DFT results

Within r²SCAN, a Va_Sn^0 center in AgCu2Sn (space group Cmcm) (32 atoms per supercell) is found to have a density of states within about 0.4 eV of the Fermi level of 0.267 states/eV per atom.